Simulation summary

According to r²SCAN+rVV10, AsH<sub>3</sub> on the hydroxylated (111) surface of cubic bixbyite In<sub>2</sub>O<sub>3</sub>, 3.4 bridging OH nm⁻² (coverage 0.56 per nm², reacted: split into AsH2 (on O) and H (on O), 1 As-H bond opened) (remark: not checked against measurements; electrons probably enter the slab's conduction band, so it's sensitive to the cell and method; other products may be lower) has a reactive adsorption energy from the gas (negative if exothermic) of -0.40 eV.